Simulation summary

Sc$_4$Pt$_3$Au [R$\bar{3}$m, #166] / r²SCAN / computed band-gap energy (incl. SOC): 0.00 eV
LaNiIrAs$_2$ [P4/nmm, #129] / HSE06 / computed band-gap energy (incl. SOC): 0.00 eV
Y$_2$PtGa [P4/mmm, #123] / r²SCAN / computed band-gap energy (incl. SOC): 0.00 eV
PrIr2Ge2 [P4/nmm] / r²SCAN (remark: 4f levels left out) / computed band-gap energy (incl. SOC): 0.00 eV
Ca2Ag3Au4 [Fmmm] / r²SCAN / computed band-gap energy (incl. SOC): 0.00 eV
Hf$_5$Sn$_4$ [P6$_3$/mcm, #193] / r²SCAN / computed band-gap energy (incl. SOC): 0.00 eV
Li4Mg2PbSn [P-4m2] / HSE06 / computed band-gap energy (incl. SOC): 0.00 eV
tsumoite (BiTe) / HSE06 / computed band-gap energy (incl. SOC): 0.00 eV
TaW$_3$B$_4$ [Pmm2, #25] / r²SCAN / computed band-gap energy (incl. SOC): 0.00 eV
Cu$_2$NiIrO$_6$ [R3, #146] / r2SCAN+U / computed band-gap energy (incl. SOC): 0.00 eV
L10 AgSbTe$_2$ / HSE06 / computed band-gap energy (incl. SOC): 0.00 eV; vs experiment: AgSbTe2 (rocksalt, Fm-3m): band gap = 0.01 eV
Tl$_3$CeSb$_2$S$_6$ [C2/m, #12] / r2SCAN+rVV10 / computed band-gap energy (incl. SOC): 0.00 eV